{"formula": "In2GaAlTe4", "sg": "I-42m", "case": "(100) surface, 16.6 Å film", "xc": "HISS", "remark": "doubtful: the cells may differ in a second way, such as a distortion that only some of them made, so their differences needn't come from the stated change", "ionization energy [eV]": 5.6}
{"formula": "CoFePd4", "sg": "P4/mmm", "xc": "EAM (force field)", "remark": "without LO-TO splitting", "highest zone-center phonon frequency [cm-1]": 248}
{"formula": "Co3Cu2Ni", "sg": "P-6m2", "case": "(11-20) slab, 6.2 Å thick", "xc": "r2SCAN meta-GGA", "density of states within about 0.2 eV of the Fermi level [states/eV per atom]": 0.726, "spin polarisation near the Fermi level [%]": -58.18, "largest spin moment on one atom [μB]": 2.096}
{"formula": "Ca2Pd3AuAl4", "sg": "P-4m2", "case": "Zr substituting for Ca, 1 in 8", "xc": "GGA-PBEsol", "density of states within about 0.4 eV of the Fermi level [states/eV per atom]": 0.538}
{"formula": "Ag2Cu4FO7", "sg": "C2", "case": "large pair separation", "xc": "r2SCAN meta-GGA", "density of states within about 0.4 eV of the Fermi level [states/eV per atom]": 0.430, "interaction energy of the pair (negative for attraction) [eV]": -0.165}
{"formula": "BiCa2F", "sg": "P21/c", "case": "(001) slab, 10.3 Å thick", "xc": "r2SCAN+D3(BJ)-ATM", "ionization energy [eV]": 4.2}
{"formula": "PrCu2Si2", "sg": "I4/mmm", "xc": "MACE-MPA-0 (machine-learned potential)", "volume [Å³/atom]": 17}
{"formula": "Rb4PbBr6", "sg": "R-3c", "case": "neutral Rb vacancy (6-fold site), 44-atom cell, from the pure elements", "xc": "SevenNet-0+D3(BJ) (machine-learned potential)", "formation energy [eV]": 3.2}
{"formula": "AuSc4Se3", "sg": "P2/c", "case": "neutral H in an interstitial position (H_i), 32-atom supercell, referenced to the pure elements", "xc": "GGA-PBEsol", "formation energy [eV]": 0.0}
{"formula": "PPtTm", "sg": "P-6m2", "xc": "PET-OMat-S (machine-learned potential)", "formation energy [eV/atom]": -1.3}
{"formula": "Cu3Au-type Pt3Ti", "case": "Au substitutional on Ti (Au_Ti), sublattice concentration 1/8", "xc": "DFT-LDA", "remark": "doubtful: it includes the strain energy of another functional's geometry", "substitution energy [eV]": 2.7}
{"formula": "MoO4Sm", "sg": "I41/amd", "xc": "r2SCAN meta-GGA", "net magnetic moment [μB/atom]": 1.0}